crystal  case  functional  result
reactant complex of the gas-phase ligand exchange SnCl2 + SiH3N(CH3)2 → Sn(N(CH3)2)Cl + SiH3Cl  singlet  ωB97X-D3(BJ)  scissile Sn–Cl bond distance 2.40 Å; Mayer bond order for the tin–chlorine bond that undergoes cleavage in the reaction 0.84; scissile Si–N bond distance 1.80 Å; Mayer bond order for the silicon–nitrogen bond that undergoes cleavage in the reaction 0.84; d(Sn–N) for the bond formed by the reaction 2.37 Å; Sn–N Mayer BO (bond made in the reaction) 0.34
protonolysis reaction SnCl₄(g) + HBr(g) → SnBrCl₃(g) + HCl(g)  -  ωB97X-D3(BJ)  first reactant's reacting Sn–Cl bond length 2.28 Å; Mayer bond index for the Sn-Cl bond that reacts in the first reactant 1.04; Hirshfeld charge q_Sn in reactant 1 0.56 e; H–Br bond length (reacting bond, second reactant) 1.42 Å; Mayer bond order of the second reactant's reacting hydrogen–bromine bond 0.99